DFT results

Q: What does TPSS give for 4H-zinc sulfide (space group No. 186) (started as P63mc) (remark: doubtful: it includes the strain energy of another functional's geometry)?
A: The energy relative to the R3m (form 1) phase is 0.070 meV per atom.